DD-r2SCAN run on monoclinic HfO₂, substitutional Si on the Hf site, net spin 0 μB at charge 0 and 1 μB at charge -1, in a metastable form at charge 0 (remark: other motions may carry the capture; one vibration describes it poorly; the carrier changes its orbital on the way; the host also self-traps holes; from an extrapolated curve; such barriers missed their lab check, and real ones can be far lower) finished: Marcus barrier for hole capture in charge state -1 = 0.61 eV